## HgCuRbCl4 in P2_1/m
r²SCAN+rVV10 results
electric field gradient Vzz at Hg: -32.9 ×10²¹ V/m²
Hg-site field-gradient asymmetry parameter: 0.04
magnitude of CQ(Hg): 308 MHz
Hg NQR frequency ν_NQR (highest line): 154 MHz

## Hg2MgTe3 in Cmc2_1
r²SCAN+rVV10 results
electric field gradient Vzz at Hg: -1.12 ×10²¹ V/m²
Hg-site field-gradient asymmetry parameter: 0.52

## Pt2VTa in Cmmm
DFT-r2SCAN results
electric field gradient Vzz at Ta: -6.52 ×10²¹ V/m²
Ta-site field-gradient asymmetry parameter: 0.78
magnitude of CQ(Ta): 500 MHz
Ta NQR frequency ν_NQR (highest line): 100 MHz

## PtRh3La4 in Pmm2
DFT-r2SCAN results
electric field gradient Vzz at Pt: 21.3 ×10²¹ V/m²
Pt-site field-gradient asymmetry parameter: 0.74

## Ca2Ir2Al in Immm
DFT-r2SCAN results
electric field gradient Vzz at Ir: -34.5 ×10²¹ V/m²
Ir-site field-gradient asymmetry parameter: 0.27

## Cs2HgSnI4 in C2/m
r²SCAN+rVV10 results
electric field gradient Vzz at Hg: 9.84 ×10²¹ V/m²
Hg-site field-gradient asymmetry parameter: 0.89

## Pt2PdCa2 in C2/c
DFT-r2SCAN results
electric field gradient Vzz at Pt: 26.8 ×10²¹ V/m²
Pt-site field-gradient asymmetry parameter: 0.83

## IrHgRbF6 in P312
DFT-r2SCAN results
electric field gradient Vzz at Hg: 18.6 ×10²¹ V/m²
Hg-site field-gradient asymmetry parameter: 0.00

## Pd12Au6In in R-3
DFT-r2SCAN results
electric field gradient Vzz at Au: -1.17 ×10²¹ V/m²
Au-site field-gradient asymmetry parameter: 0.30
magnitude of CQ(Au): 15.5 MHz
Au NQR frequency ν_NQR (highest line): 7.88 MHz

## IrNi9Ge2 in P4/mmm
DFT-r2SCAN results
electric field gradient Vzz at Ir: -5.06 ×10²¹ V/m²
Ir-site field-gradient asymmetry parameter: 0.00
magnitude of CQ(Ir): 99.9 MHz
Ir NQR frequency ν_NQR (highest line): 49.9 MHz

## OsTe2Cl12 in P-1
r²SCAN+rVV10 results
electric field gradient Vzz at Os: 31.5 ×10²¹ V/m²
Os-site field-gradient asymmetry parameter: 0.68
magnitude of CQ(Os): 655 MHz
Os NQR frequency ν_NQR (highest line): 351 MHz

## Bi2PtRh in P-3m1
DFT-r2SCAN results
electric field gradient Vzz at Pt: -13.9 ×10²¹ V/m²
Pt-site field-gradient asymmetry parameter: 0.00

## PdIrY2Si4 in Amm2
DFT-r2SCAN results
electric field gradient Vzz at Ir: -3.39 ×10²¹ V/m²
Ir-site field-gradient asymmetry parameter: 0.32
magnitude of CQ(Ir): 67.0 MHz
Ir NQR frequency ν_NQR (highest line): 34.0 MHz

## Ir4YCaGe4 in P4/mmm
DFT-r2SCAN results
electric field gradient Vzz at Ir: 0.84 ×10²¹ V/m²
Ir-site field-gradient asymmetry parameter: 0.07
magnitude of CQ(Ir): 16.6 MHz
Ir NQR frequency ν_NQR (highest line): 8.33 MHz

## Al4AgPtSr2 in Amm2
DFT-r2SCAN results
electric field gradient Vzz at Pt: 18.1 ×10²¹ V/m²
Pt-site field-gradient asymmetry parameter: 0.90
Ag-site field-gradient asymmetry parameter: 0.06

## Ga7AuLa2 in P4mm
DFT-r2SCAN results
electric field gradient Vzz at Au: -1.13 ×10²¹ V/m²
Au-site field-gradient asymmetry parameter: 0.00
magnitude of CQ(Au): 14.9 MHz
Au NQR frequency ν_NQR (highest line): 7.45 MHz

## Au3Pt2La3 in Cmcm
DFT-r2SCAN results
electric field gradient Vzz at Pt: 23.8 ×10²¹ V/m²
Pt-site field-gradient asymmetry parameter: 0.93

## Zn2La5Ge in I4/mcm
DFT-r2SCAN results
electric field gradient Vzz at Zn: 2.51 ×10²¹ V/m²
Zn-site field-gradient asymmetry parameter: 0.68
magnitude of CQ(Zn): 7.40 MHz
Zn NQR frequency ν_NQR (highest line): 2.06 MHz

## IrMgLiCl6 in P-31c
DFT-r2SCAN results
electric field gradient Vzz at Ir: -0.55 ×10²¹ V/m²
Ir-site field-gradient asymmetry parameter: 0.00
magnitude of CQ(Ir): 10.9 MHz
Ir NQR frequency ν_NQR (highest line): 5.44 MHz

## IrRuBa3LiO9 in P6_3mc
DFT-r2SCAN results
electric field gradient Vzz at Ir: -1.08 ×10²¹ V/m²
Ir-site field-gradient asymmetry parameter: 0.00
magnitude of CQ(Ir): 21.3 MHz
Ir NQR frequency ν_NQR (highest line): 10.6 MHz

## BaIr2 in P6/mmm
DFT-r2SCAN results
electric field gradient Vzz at Ir: 16.2 ×10²¹ V/m²
Ir-site field-gradient asymmetry parameter: 0.67

## Ga4Au2Ca3 in C2/m
DFT-r2SCAN results
electric field gradient Vzz at Au: 43.6 ×10²¹ V/m²
Au-site field-gradient asymmetry parameter: 0.11
magnitude of CQ(Au): 577 MHz
Au NQR frequency ν_NQR (highest line): 289 MHz

## Pt3VY2Si4 in P-4m2
DFT-r2SCAN results
electric field gradient Vzz at V: 0.45 ×10²¹ V/m²

## AlAu2Ca8 in C2/m
DFT-r2SCAN results
electric field gradient Vzz at Au: -5.20 ×10²¹ V/m²
Au-site field-gradient asymmetry parameter: 0.59
magnitude of CQ(Au): 68.8 MHz
Au NQR frequency ν_NQR (highest line): 36.3 MHz

## MgIrP in P21/c
DFT-r2SCAN results
electric field gradient Vzz at Ir: 5.95 ×10²¹ V/m²
Ir-site field-gradient asymmetry parameter: 0.88

## IrCoCa in Imma
DFT-r2SCAN results
electric field gradient Vzz at Ir: -22.6 ×10²¹ V/m²
Ir-site field-gradient asymmetry parameter: 0.20
magnitude of CQ(Ir): 445 MHz
Ir NQR frequency ν_NQR (highest line): 224 MHz

## Sn4PtPd15 in P4/mmm
DFT-r2SCAN results
electric field gradient Vzz at Pt: -5.56 ×10²¹ V/m²
Pt-site field-gradient asymmetry parameter: 0.00

## AlGa2Ir2CoZr3 in Amm2
DFT-r2SCAN results
electric field gradient Vzz at Ir: 40.7 ×10²¹ V/m²
Ir-site field-gradient asymmetry parameter: 0.16

## OsSr3NaO6 in R-3c
DFT-r2SCAN results
electric field gradient Vzz at Os: -0.56 ×10²¹ V/m²
Os-site field-gradient asymmetry parameter: 0.00
magnitude of CQ(Os): 11.6 MHz
Os NQR frequency ν_NQR (highest line): 5.78 MHz

## TaHg2F6 in Cmmm
r²SCAN+rVV10 results
electric field gradient Vzz at Hg: -24.0 ×10²¹ V/m²
Hg-site field-gradient asymmetry parameter: 0.00
magnitude of CQ(Hg): 225 MHz
Hg NQR frequency ν_NQR (highest line): 112 MHz
Ta-site field-gradient asymmetry parameter: 0.01

## Y3Mg3Ir2Ag in P-62m
DFT-r2SCAN results
electric field gradient Vzz at Ir: 16.3 ×10²¹ V/m²
Ir-site field-gradient asymmetry parameter: 0.00
magnitude of CQ(Ir): 321 MHz
Ir NQR frequency ν_NQR (highest line): 161 MHz

## Fe2Pd6Au in C2/m
DFT-r2SCAN results
electric field gradient Vzz at Au: -11.6 ×10²¹ V/m²
Au-site field-gradient asymmetry parameter: 0.38
magnitude of CQ(Au): 153 MHz
Au NQR frequency ν_NQR (highest line): 78.5 MHz